Computed values

Within r²SCAN+D3(BJ)-ATM, a (100)-oriented Mg₂ZnN₂ surface in C2/m, monoclinic (9.3 Å film) is found to have a valence band maximum below the vacuum level of 4.75 eV.
The neutral point defect V_Y (site 1 of 2) in YScN₂ in Pmmm, orthorhombic (24-atom cell) was studied in DFT-HSE06 (remark: doubtful: the moment doesn't fit the electron count, so bands are partly filled on this k-mesh), where its theoretical maximum gap around the Fermi energy equals 0.622 eV, its theoretical energy gap between occupied and unoccupied states equals 0.000 eV, its cell spin magnetic moment equals 2.5 Bohr magnetons and its largest on-site spin moment equals 0.309 Bohr magnetons.
Sr₄Pt₂Pd in R3̄m, rhombohedral was studied in SOGGA11, where its theoretical Eg equals 0.00 eV.
a (100)-oriented Rb₂CdFCl₃ surface in Immm, orthorhombic (11.1 Å film) was studied in HSE12s, where its valence band maximum below the vacuum level equals 6.94 eV.